formula	space group	system	functional	result
Ba$_{5}$P$_{3}$	No. 166	-	r2SCAN+rVV10	atomic volume 45.1 Å³ per atom
GeSi$_{3}$C$_{4}$	No. 186	boron incorporated on the carbon sublattice	r2SCAN+rVV10, against HSE06's band edges	min(E$_{T}$ − E$_{V}$, E$_{C}$ − E$_{T}$) for the deepest defect level 0.64 eV; acceptor transition level of the dopant relative to the valence-band maximum 0.64 eV
Sc$_{2}$TiO$_{5}$	No. 14	pair: Sc Ti	PET-MAD, in a cluster expansion on structures that the potential relaxed and DFT didn't	chemical ordering energy from a cluster expansion fitted to a machine-learning potential 28 meV atom⁻¹
KBaPdTaO6	R3m	-	r2SCAN+rVV10	incompressibility 144 GPa